Simulation summary

With r2SCAN meta-GGA, we obtain for K1 O4 Rb1 Sc18 Zr8 (space group Pmm2, orthorhombic) (remark: the magnetic order is undecided) a magnetic moment per atom of 0.19 μB/atom.

Calculations on BaB4O7 (space group Pnma) with r2SCAN meta-GGA yield a K0 of 174 GPa.

Calculations on Au4 Li5 (space group P-3m1, trigonal) with DFT-LDA yield a D_calc of 11.02 g/cm3, a decomposition energy (negative if stable) of 7 meV per atom and a D(EF) of 0.27 per eV per atom.

With r2SCAN meta-GGA, we obtain for Ca1 Fe4 Ga2 (space group P42/mnm, tetragonal) a site magnetic moment (max.) of 2.74 μB, a saturation magnetisation μ_0M_s of 1.08 T, an absolute spin polarisation at the Fermi level of 21 % and a FM stabilisation energy against the most favourable competing order of 8 meV per magnetic atom.

Calculations on Na1 Pd3 Si2 (space group Imma, orthorhombic) with r2SCAN meta-GGA yield a ΔEf of -0.63 eV/atom.

With r2SCAN meta-GGA, we obtain for K11 La13 N2 S23 (space group Pm, monoclinic) a shear modulus G of 26 GPa and an E of 66 GPa.

Calculations on the (100) face of Ge3 Nb1 Sc4 (space group I4/mcm, tetragonal) with DFT-LDA yield a work function φ of 3.86 eV.

Calculations on the (10-11) face of Pd1 Pt3 Sn4 (space group P-3m1, trigonal) with r2SCAN meta-GGA yield a surface formation energy of 1.13 J m-2.

With r2SCAN meta-GGA, we obtain for C2 Li1 S2 Ta3 (space group R-3m, rhombohedral) a V/N of 13.1 Å3/atom.

Calculations on Ba3Mo2O9 (space group R-3c) with r²SCAN+U, of the electrons alone, at long wavelengths yield a birefringence of 0.018 and an optical refractive index of 2.027.

With HSE06 hybrid DFT, we obtain for InGaF6 (space group R-3) a calculated band-gap energy of 7.03 eV.

Calculations on the (100) face of Al5 Ru8 Ta3 (space group Pm-3m, cubic) with r2SCAN meta-GGA yield a surface formation energy of 3.25 J m-2.

With r2SCAN meta-GGA, we obtain for Hf2CuAu2 (space group I4/mmm) a shear modulus G of 59 GPa and an E of 156 GPa.

Calculations on Ga1 Se9 Ta4 (space group P3m1, trigonal) with r²SCAN+D4 yield a magnetic moment per atom of 0.00 μB/atom.

With r2SCAN meta-GGA, we obtain for the (100) surface of Ta6Mo5Pt (space group Immm) a surface formation energy of 2.91 J m-2.

Calculations on Al1 Cu1 Mg3 Te5 (space group P1, triclinic) with HSE06 hybrid DFT yield a calculated band-gap energy of 2.67 eV.

Calculations on the (130) surface of MgIr3B4 (space group Cmcm) with the study of adsorption in BEEF-vdW (on RPBE's structures) yield a BEEF-vdW error estimate for E_ads(H) of 0.06 eV.

With HSE06 hybrid DFT, we obtain for Ba4 Se1 Si1 Te1 (space group I212121, orthorhombic) a calculated band-gap energy of 0.93 eV.

Calculations on Be4 S3 Te1 (space group Pmn21, orthorhombic) with a search for surface states (r²SCAN) (remark: may differ on a face or cut of like energy) yield a calculated portion of the bandgap spanned by surface states of 0.33 eV, a calculated energy by which filled surface states extend into the bandgap of 0.19 eV and a calculated energy depth to which empty surface states extend into the bandgap of 0.15 eV.

With r2SCAN meta-GGA, we obtain for Ac1 O4 V1 (space group Pna21, orthorhombic) a magnetic moment per atom of 0.00 μB/atom.

With r2SCAN meta-GGA, we obtain for Cu1 Sb1 Se1 (space group Cm, monoclinic) a magnetic moment per atom of 0.00 μB/atom.

With r2SCAN meta-GGA, we obtain for Si2P2H7 (space group P-1) a ΔEf of -0.01 eV/atom.

Calculations on Al7 As14 Ga6 Sb1 (space group R3, rhombohedral) (without spin polarization) with r²SCANh yield a D_calc of 4.51 g/cm3.

With HSE06 hybrid DFT, we obtain for BiCuOTe (space group P4/nmm) a calculated minimum vertical gap between the valence and conduction bands of 0.77 eV, a calculated Eg (with SOC) of 0.25 eV, a D_calc of 8.88 g/cm3 and a decomposition energy (negative if stable) of 7 meV per atom. Experiment gives it a band gap of 0.4 eV (approximate value).

With RPA, on RPBE's structures, we obtain for the (001) surface of Pd8CuAg5Hg2 (space group C2/m) (sites: 1) a RPA adsorption energy of O of 1.37 eV, a RPA adsorption energy of OH of 0.68 eV and a RPA adsorption energy of O relative to that of OH of 0.69 eV.

Calculations on Al1 Cs1 O4 Ti1 (space group Pna21, orthorhombic) with HSE06 hybrid DFT yield a calculated band-gap energy of 6.22 eV.

With r²SCAN+rVV10, we obtain for S1 Si1 Te1 (space group P21/c, monoclinic) a magnetic moment per atom of 0.00 μB/atom.

Calculations on C13 Ta15 (space group Immm, orthorhombic) with DFT (PBEsol) yield a V/N of 11.6 Å3/atom.

Calculations on In1 Ni1 Ta1 (space group F-43m, cubic) with r2SCAN meta-GGA yield a shear modulus G of 84 GPa and an E of 214 GPa.

With r2SCAN meta-GGA, we obtain for Ca2 Ge3 Pt4 (space group Cmce, orthorhombic) a ΔEf of -0.83 eV/atom.

Calculations on Y4HfN5 (space group C2/m) with r2SCAN meta-GGA yield a D_calc of 7.23 g/cm3, a decomposition energy (negative if stable) of 3 meV per atom, a crystal binding energy relative to isolated atoms of 6.66 eV/atom and a D(EF) of 0.13 per eV per atom.

With r2SCAN meta-GGA, we obtain for a dilute Cu solute in rock-salt hafnium carbide (space group Fm-3m, cubic) a ΔH_sol(Cu) of 2.15 eV, a copper solution energy E_sol at saturation of 2.20 eV, a Cu solute misfit volume ΔV of 9.6 Å3 and a solution enthalpy difference (at saturation minus from the element) of 0.05 eV.